Calculated properties

PbFePtO₆ (P3̄)
functional: DFT (r2SCAN)
mean spins with what they induce (Fe): 3 μB

NiPd₃Sn₂ (Ibam)
functional: DFT (r2SCAN)
electrons per atom (filled shells, Sn 5p): 2.7
band centre from the Fermi level (filled shells, Sn 5p): -4.04 eV